{"compound": "LaB3O6", "space_group": "C2/c", "system": "(001) surface", "method": "DFT-r2SCAN", "depth of the valence band maximum below the vacuum level in semilocal DFT [eV]": 6.88, "depth of the conduction band minimum below the vacuum level in semilocal DFT [eV]": 1.45}
{"compound": "Mg3TeSe2", "space_group": "P-3m1, no. 164", "method": "DFT-r2SCAN", "formation enthalpy [eV/atom]": -1.27}
{"compound": "Ca9Si4O16(O2)", "space_group": "P2_1/c, no. 14", "system": "(001)-oriented surface", "method": "DFT-r2SCAN", "surface energy [J/m^2]": 0.97}
{"compound": "AgB3O5", "space_group": "P2_12_12_1, no. 19", "method": "DFT-r2SCAN", "STH binding energy [eV]": 1.10, "hole polaron level above the VBM [eV]": 2.55}
{"compound": "LaY2Co", "space_group": "Pnma", "system": "interstitial N", "method": "DFT-r2SCAN", "change in total magnetization of the cell upon insertion of one N atom [Bohr magnetons]": -0.34}
{"compound": "Rb2CaCdF6", "space_group": "Pmc2_1, no. 26", "system": "start: r²SCAN", "method": "GW (G0W0 from r2SCAN)", "computed band-gap energy [eV]": 7.99}
{"compound": "BSe", "space_group": "P63/mmc", "method": "DFT-HSE06", "average volume per atom [A^3/atom]": 18.5}
{"compound": "Ta3Mo3S2", "space_group": "Amm2, no. 38", "method": "r2SCAN+rVV10", "magnetic moment [μB/atom]": 0.00}
{"compound": "In2AlP3", "space_group": "Imm2, no. 44", "method": "a search for surface states (r2SCAN)", "remark": "may differ on a face or cut of like energy", "semilocal-DFT surface bandgap [eV]": 1.63}
{"compound": "Mg12GeAs3N4", "space_group": "Im-3m, no. 229", "method": "DFT-r2SCAN", "ρ [g/cm^3]": 3.58, "energy relative to competing phases [meV per atom]": 39, "crystal binding energy relative to isolated atoms [eV/atom]": 3.39, "D(EF) [per eV per atom]": 0.31}
{"compound": "Zr14N19", "space_group": "C2/m", "method": "DFT-r2SCAN", "formation enthalpy [eV/atom]": -1.72}
{"compound": "La7Hf (311)", "space_group": "Fm-3m, no. 225", "method": "DFT (LDA)", "surface energy [J/m^2]": 1.01}